Simulation summary

At the rev-vdW-DF2 on r²SCAN+rVV10 geometries level, the reaction Ge-O + H2 → Ge-H + H-O of one molecule with one Ge-O bond in GeO2 in non-crystalline form (attack at the Ge of one GeO4 unit, 1.76 Å bond taken as typical, leaving O shared by 2 Ge with a bridging angle of 126°) (remark: barely checked against measurements; a learned potential made the glass; probably about 0.2 eV too low, to judge by coupled cluster on molecules; reducing the cations instead may be far more favourable) shows a transition-state energy (relative to the free gas and the empty glass) of 2.01 eV and an activation barrier (from the molecule's lowest state beside the bond) of 2.07 eV.

At the rev-vdW-DF2 level, MeOH adsorbed on bare NiSi(010), in the setting Pnma, whose b is the shortest axis (0.89 intact molecules per nm²) (remark: not checked against measurements; the thin slab distorts; the surface is metastable, as it has a lower form) shows an adsorption energy (negative if bound) of -0.90 eV.

According to CCSD(T)//ωB97X-D3(BJ), the gas-phase dissociative electron attachment e⁻ + InMe2(PH3) → InMe(PH3)⁻ + CH3 (remark: not checked against measurements) has a thermochemical threshold energy at 0 K of 1.07 eV.

According to r²SCAN+rVV10//rev-vdW-DF2, HCO adsorbed on the Mo(110) surface precovered with 1.7 × 10^14 (CH3)3CN/cm² (in-plane cell area 1.75 nm²) (remark: the same calculation in rev-vdW-DF2 missed its lab check on clean surfaces; the clean surface's cell may differ in width) has a change in adsorption energy from the clean surface (positive if weaker) of -0.10 eV.

At the r²SCAN molecular dynamics level, a recoil event initiated on the carbon sublattice of C in No. 227 (PKA bonded to 4 C, 184-atom supercell, T = 0 K, recoil about 3° off [111] and 3° from the direction to a bonded neighbor, impact parameter 0.1 Å with the C atom 1.5 Å ahead) (remark: not checked against measurements) shows a threshold displacement energy (for any lasting damage) of 34.2 eV and a threshold displacement energy (for a Frenkel pair, not necessarily of the struck atom) of 34.2 eV.

According to HSE06 ΔSCF on r²SCAN geometries, an O atom (of a hydroxyl; neighbours Zn at 1.89 Å (which has 4 O), Zn at 2.13 Å (6 O); H at 0.967 Å; 0.97 Å from the defect) at interstitial H (charge -1; as a hydroxyl; nearest metals Ga at 2.3 Å, Zn at 2.3 Å, Zn at 2.4 Å, Zn at 2.6 Å and Zn at 2.7 Å) in amorphous Ga-Zn oxide (Ga:Zn = 1:2) (remark: a learned potential made the glass; metals trap two of the electrons, and in HSE06 such forms are almost never as stable as charge +1; includes a lasting rearrangement of the glass; without the cell's charged background, about 0.2 eV higher per unit of positive charge) has a core-level O 1s binding-energy shift (relative to its element's mean in the defect-free film) of 0.41 eV.

According to ωB97M-V/SMD//B3LYP-D4, the first transition state in the aqueous cleavage of the Ge-F bond of [GeF4-F]⁻ by OH⁻ (3 further explicit waters, etchant at 1 mol/L, associative path; at this point: Ge-O forms and H transfer) (remark: continuum solvation is poor at so high a charge) has a Ge-F Wiberg bond order (bond to the leaving group) of 0.61, an intrinsic atomic orbital charge on the central Ge of 1.96 e, an intrinsic atomic orbital charge on the leaving F of -0.58 e and a Ge-O Wiberg bond order (forming bond) of 0.03.

At the r²SCAN+rVV10 level, GeH4(ads) on TiN(111) with NH termination, one NH on every next nitrogen lattice site (1.08 intact molecules per nm²) (remark: an idealized termination) shows a net Bader charge on the adsorbate of 0.00 e and a work function change on adsorption of 0.04 eV.